Ag2HgSiTe3Se in Cm was studied in ensemble Monte Carlo (on r2SCAN's valleys corrected by HSE06) (remark: with imaginary phonons left out), where its electron drift velocity at 20 kV/cm equals 0.684 10⁷ cm/s.